{"formula": "WBr5 + HCOOH → W(HCOO)Br4 + HBr protolysis transition state in the gas phase", "case": "doublet path", "xc": "ωB97X-D3(BJ)", "magnitude of the imaginary frequency [cm-1]": 69, "total Hirshfeld charge on the first reactant's atoms [e]": 0.01, "net spin population on the first reactant's atoms": 1.00}
{"formula": "the transition state of the gas-phase protolysis Al(C2H5)2(OH) + H2O → Al(C2H5)(OH)2 + C2H6", "case": "singlet path", "xc": "ωB97X-D3(BJ)", "magnitude of the imaginary frequency [cm-1]": 1220, "Al-H distance (additional bond between the two reactants) [Å]": 1.79, "Al-H Mayer bond order (additional bond between the two reactants)": 0.14, "total Hirshfeld charge on the first reactant's atoms [e]": -0.04}
{"formula": "gas-phase silyl-transfer TS leading from the reactants IrCl(CO)3 and SiH2Cl2 to the products Ir(SiHCl2)(CO)3 and HCl", "case": "singlet path, step 1 of 2", "xc": "ωB97X-D3(BJ)", "magnitude of the imaginary frequency [cm-1]": 71, "Ir-H distance (additional bond between the two reactants) [Å]": 1.89, "Ir-H Mayer bond order (additional bond between the two reactants)": 0.14, "total Hirshfeld charge on the first reactant's atoms [e]": 0.00}
{"formula": "transition state of the gas-phase reaction Mo(MeCp)(CO)(NO) + SiH3NHSiH3 → MoH(N(SiH3)2)(MeCp)(CO)(NO)", "case": "singlet path; second reactant: a molecular model of an imide bridge; surface modeled: silicon nitride", "xc": "ωB97X-D3(BJ)", "magnitude of the imaginary frequency [cm-1]": 1192, "C-H distance (additional bond between the two reactants) [Å]": 1.74, "C-H Mayer bond order (additional bond between the two reactants)": 0.20, "total Hirshfeld charge on the first reactant's atoms [e]": 0.23}
{"formula": "the transition state of the gas-phase reaction CoCp2 + Si(OH)3(Si(OH)3) → Co(Si(OH)3)Cp + Si(OH)3(cyclo[CHCHCHCHCH])", "case": "doublet path, step 2 of 2; second reactant: a molecular model of an oxygen vacancy, which is an Si-Si bond; surface modeled: silica", "xc": "ωB97X-D3(BJ)", "remark": "another of the model's groups binds in the highest saddle, which may lie too low", "magnitude of the imaginary frequency [cm-1]": 142, "Co-Si distance (additional bond between the two reactants) [Å]": 2.71, "Co-Si Mayer bond order (additional bond between the two reactants)": 0.22, "total Hirshfeld charge on the first reactant's atoms [e]": 0.11, "net spin population on the first reactant's atoms": 1.08}
{"formula": "transition state of the gas-phase ligand exchange TiH(CH3)Cp2 + SiH4 → TiH2Cp2 + SiH3CH3", "case": "singlet path", "xc": "ωB97X-D3(BJ)", "magnitude of the imaginary frequency [cm-1]": 268, "Ti-Si distance (additional bond between the two reactants) [Å]": 2.73, "Ti-Si Mayer bond order (additional bond between the two reactants)": 0.45, "H-H distance (additional bond between the two reactants) [Å]": 1.29, "H-H Mayer bond order (additional bond between the two reactants)": 0.14, "total Hirshfeld charge on the first reactant's atoms [e]": 0.16}
{"formula": "transition state of the gas-phase abstraction Ru(acac)2(CO)2 + OH → Ru(CH3C(O)CHC(CH2)O)(acac)(CO)2 + H2O", "case": "doublet path; acac: acetylacetonate", "xc": "ωB97X-D3(BJ)", "magnitude of the imaginary frequency [cm-1]": 1288, "total Hirshfeld charge on the first reactant's atoms [e]": 0.13, "net spin population on the first reactant's atoms": 0.37}
{"formula": "transition state of the gas-phase protolysis Ir(acac)(CO)2 + PH3 → Ir(PH2)(CO)2 + Hacac", "case": "singlet path; Hacac: acetylacetone (enol), acac: acetylacetonate", "xc": "ωB97X-D3(BJ)", "magnitude of the imaginary frequency [cm-1]": 1221, "total Hirshfeld charge on the first reactant's atoms [e]": -0.13}
{"formula": "second transition state for cleavage of the Ti–O bond in the TiO2 cluster model TiF3-OTi(OH)3 by HF2⁻ in water", "case": "3 further explicit waters, etchant at 1 mol/L, a path on which the metal first binds the new group; at this point: Ti-F forms and H transfer", "xc": "B3LYP-D4/C-PCM", "magnitude of the imaginary frequency [cm-1]": 98}
{"formula": "transition state of the gas-phase ligand exchange Cu(acac)2 + Al(C2H5)3 → Cu(C2H5)(acac) + Al(C2H5)2(acac)", "case": "doublet path, step 2 of 2; acac: acetylacetonate", "xc": "ωB97X-D3(BJ)", "magnitude of the imaginary frequency [cm-1]": 53, "Cu-Al distance (additional bond between the two reactants) [Å]": 2.53, "Cu-Al Mayer bond order (additional bond between the two reactants)": 0.21, "total Hirshfeld charge on the first reactant's atoms [e]": 0.20, "net spin population on the first reactant's atoms": 0.83}
{"formula": "Al(CH3)I2 + HI → AlI3 + CH4 protolysis transition state in the gas phase", "case": "singlet path", "xc": "ωB97X-D3(BJ)", "magnitude of the imaginary frequency [cm-1]": 821, "Al-H distance (additional bond between the two reactants) [Å]": 1.91, "Al-H Mayer bond order (additional bond between the two reactants)": 0.14, "total Hirshfeld charge on the first reactant's atoms [e]": -0.11}
{"formula": "transition state of the gas-phase protolysis Rh(CH2CHCHCH2)Cp + HI → Rh(CH2CHCHCH2)I + CpH", "case": "singlet path", "xc": "ωB97X-D3(BJ)", "magnitude of the imaginary frequency [cm-1]": 134, "Rh-H distance (additional bond between the two reactants) [Å]": 2.02, "Rh-H Mayer bond order (additional bond between the two reactants)": 0.14, "total Hirshfeld charge on the first reactant's atoms [e]": 0.55}
{"formula": "second transition state in the aqueous cleavage of the Si-H bond of Si(OSiH3)3-H (a cluster model of silicon's native oxide) by water (helped by ethylenediamine)", "case": "3 further explicit waters, etchant at 1 mol/L, associative path; at this point: Si-H breaks and 2 H transfers", "xc": "B3LYP-D4/C-PCM", "magnitude of the imaginary frequency [cm-1]": 1088}
{"formula": "transition state of OH⁻-mediated W-O bond scission in WO2(OH)-OWO2OH (a WO3 cluster model) in aqueous solution", "case": "6 further explicit waters, etchant at 1 mol/L, hydrolysis; at this point: W-O breaks", "xc": "B3LYP-D4/C-PCM", "magnitude of the imaginary frequency [cm-1]": 32}
{"formula": "transition state of the gas-phase ligand exchange Sc(Me-amd)Cp2 + SiH3N(CH3)2 → Sc(N(CH3)2)Cp2 + SiH3N(C(CH3)(NCH3))(CH3)", "case": "singlet path, step 2 of 2; Me-amd: N,N'-dimethylacetamidinate", "xc": "ωB97X-D3(BJ)", "magnitude of the imaginary frequency [cm-1]": 83, "total Hirshfeld charge on the first reactant's atoms [e]": 0.14}
{"formula": "saddle point of the gas-phase protolysis reaction AlH(CH3)2 + HN(CH3)2 → AlH(N(CH3)2)(CH3) + CH4", "case": "singlet path", "xc": "ωB97X-D3(BJ)", "magnitude of the imaginary frequency [cm-1]": 1498, "Al-H distance (additional bond between the two reactants) [Å]": 1.79, "Al-H Mayer bond order (additional bond between the two reactants)": 0.19, "total Hirshfeld charge on the first reactant's atoms [e]": -0.03}
{"formula": "transition state of the gas-phase oxidative addition Rh(acac)(cod) + N2H4 → Rh(acac)(NH2)2(cod)", "case": "singlet path; acac: acetylacetonate, cod: 1,5-cyclooctadiene", "xc": "ωB97X-D3(BJ)", "remark": "spin-contaminated", "magnitude of the imaginary frequency [cm-1]": 648, "total Hirshfeld charge on the first reactant's atoms [e]": 0.02, "magnitude of the net spin population on the first reactant's atoms": 0.36}
{"formula": "transition state of the gas-phase ligand exchange WH2Cp2 + TiCl4 → WHCp2Cl + TiHCl3", "case": "singlet path", "xc": "ωB97X-D3(BJ)", "magnitude of the imaginary frequency [cm-1]": 252, "W-Ti distance (additional bond between the two reactants) [Å]": 3.51, "W-Ti Mayer bond order (additional bond between the two reactants)": 0.17, "total Hirshfeld charge on the first reactant's atoms [e]": 0.53}
{"formula": "transition state of the gas-phase ligand exchange Rh(acac)(cod) + BCl3 → Rh(cod)Cl + BCl2OC(CH3)(CHC(CH3)(O))", "case": "singlet path, step 1 of 2; acac: acetylacetonate, cod: 1,5-cyclooctadiene", "xc": "ωB97X-D3(BJ)", "magnitude of the imaginary frequency [cm-1]": 208, "total Hirshfeld charge on the first reactant's atoms [e]": 0.08}
{"formula": "transition state of the gas-phase abstraction MoCp2Cl2 + CH3 → MoCp2Cl + CH3Cl", "case": "doublet path", "xc": "ωB97X-D3(BJ)", "magnitude of the imaginary frequency [cm-1]": 548, "total Hirshfeld charge on the first reactant's atoms [e]": -0.01, "net spin population on the first reactant's atoms": 0.39}
{"formula": "transition state of the gas-phase ligand exchange MoH2Cp2 + Al(N(CH3)2)3 → MoH(N(CH3)2)Cp2 + AlH(N(CH3)2)2", "case": "singlet path", "xc": "ωB97X-D3(BJ)", "magnitude of the imaginary frequency [cm-1]": 449, "Mo-Al distance (additional bond between the two reactants) [Å]": 3.27, "Mo-Al Mayer bond order (additional bond between the two reactants)": 0.18, "total Hirshfeld charge on the first reactant's atoms [e]": 0.38}
{"formula": "transition state of the gas-phase protolysis Ti(N(CH3)2)4 + H2O2 → Ti(N(CH3)2)3(OOH) + HN(CH3)2", "case": "singlet path", "xc": "ωB97X-D3(BJ)", "magnitude of the imaginary frequency [cm-1]": 669, "total Hirshfeld charge on the first reactant's atoms [e]": 0.13}
{"formula": "the transition state of the gas-phase protolysis Ti(CH3)Cl3 + HCOOH → Ti(HCOO)Cl3 + CH4", "case": "singlet path", "xc": "ωB97X-D3(BJ)", "magnitude of the imaginary frequency [cm-1]": 1275, "total Hirshfeld charge on the first reactant's atoms [e]": -0.05}
{"formula": "the transition state of the gas-phase oxidative addition RhCl3 + H2S → RhH(SH)Cl3", "case": "triplet path", "xc": "ωB97X-D3(BJ)", "magnitude of the imaginary frequency [cm-1]": 768, "Cl-S distance (additional bond between the two reactants) [Å]": 4.42, "Cl-S Mayer bond order (additional bond between the two reactants)": 0.15, "total Hirshfeld charge on the first reactant's atoms [e]": -0.19, "net spin population on the first reactant's atoms": 1.52}